DFT results

Compound	Space group	Method	Onset of direct absorption at 1 per μm [eV]	Computed onset above band gap [eV]	Onset of direct absorption at 10 per μm [eV]	Direct absorption at 589 nm [per μm]	Efficiency of an ideal solar cell 0.5 μm thick by direct absorption [%]
C<sub>2</sub>H<sub>6</sub>N<sub>4</sub>S<sub>2</sub>	C2/c	r2SCAN+rVV10 shifted to the HSE06 gap	4.83	0.14	4.91	0.00	0.0
BaMnSe2	P21/c	r2SCAN+rVV10 shifted to the HSE06 gap	3.37	0.01	3.60	0.00	1.8
Ba<sub>2</sub>SbO<sub>2</sub>SBr	P2<sub>1</sub>/m	r2SCAN+rVV10 shifted to the HSE06 gap	3.98	0.39	4.47	0.00	0.0
C15H15N3S	P-1	r2SCAN+rVV10 shifted to the HSE06 gap	3.53	0.17	3.66	0.00	1.1
C<sub>9</sub>H<sub>6</sub>BrNO<sub>2</sub>	P2<sub>1</sub>/c	r2SCAN+rVV10 shifted to the HSE06 gap	3.89	0.02	3.98	0.00	0.1
Si(NH<sub>3</sub>)<sub>2</sub>F<sub>4</sub>·2NH<sub>3</sub>	Cmce	r2SCAN+rVV10 shifted to the HSE06 gap	6.92	0.04	8.91	0.00	0.0
C12H12GdNaO12	C2221	r2SCAN+rVV10 shifted to the HSE06 gap	4.48	0.70	4.53	0.00	0.0
NaClO2	C2/c	r2SCAN shifted to the HSE06 gap	4.72	0.42	5.57	0.00	0.0
Fr<sub>2</sub>OsO<sub>3</sub>	P6<sub>3</sub>/mmc	r2SCAN+rVV10 shifted to the HSE06 gap	3.20	0.01	3.20	0.00	0.6
CsRb<sub>2</sub>TlCl<sub>6</sub>	R-3	r2SCAN+rVV10 shifted to the HSE06 gap	4.09	0.15	4.19	0.00	0.0
CsScBr<sub>4</sub>	C2/c	r2SCAN+rVV10 shifted to the HSE06 gap	4.33	0.09	4.55	0.00	0.0
LiHgInF<sub>6</sub>	P4<sub>2</sub>nm	r2SCAN shifted to the HSE06 gap	5.04	0.68	6.13	0.00	0.0
BaZrSiO5	C2/c	r2SCAN shifted to the HSE06 gap	5.92	0.27	6.30	0.00	0.0
Li2MgGeSe4	Pmn21	r2SCAN shifted to the HSE06 gap	2.95	0.12	3.52	0.00	5.4
ordered KI<sub>0.8</sub>Cl<sub>0.2</sub>	Immm	r2SCAN shifted to the HSE06 gap + SOC	4.80	0.09	5.87	0.00	0.0
Ac<sub>3</sub>CoO<sub>6</sub>	Cmc2<sub>1</sub>	r2SCAN+U shifted to the HSE06 gap	3.37	0.13	4.00	0.00	1.6
Mg<sub>3</sub>Ni<sub>3</sub>PtO<sub>8</sub>	R-3m	r2SCAN+U shifted to the HSE06 gap	4.81	0.66	5.11	0.00	0.0
Ba<sub>3</sub>Y<sub>2</sub>WO<sub>9</sub>	P-3m1	r2SCAN shifted to the HSE06 gap	4.21	0.33	4.68	0.00	0.0
K<sub>2</sub>CdF<sub>4</sub>	Pbam	r2SCAN shifted to the HSE06 gap	7.09	0.88	7.50	0.00	0.0
C16H11F3N2O3	P-1	r2SCAN+rVV10 shifted to the HSE06 gap	3.36	0.01	3.36	0.00	1.9
Ga<sub>2</sub>Si<sub>2</sub>O<sub>7</sub>	P2<sub>1</sub>/c	r2SCAN shifted to the HSE06 gap	6.09	0.25	7.28	0.00	0.0
C<sub>13</sub>H<sub>9</sub>BrN<sub>2</sub>O<sub>2</sub>	P2<sub>1</sub>	r2SCAN+rVV10 shifted to the HSE06 gap	2.92	0.10	3.00	0.00	5.4
Rb<sub>2</sub>MoOCl<sub>5</sub>	I4mm	r2SCAN+U+rVV10 shifted to the HSE06 gap	3.10	0.13	3.37	0.00	3.5
Rb<sub>2</sub>KCoF<sub>6</sub>	C2/m	r2SCAN+U shifted to the HSE06 gap	4.29	0.10	5.50	0.00	0.0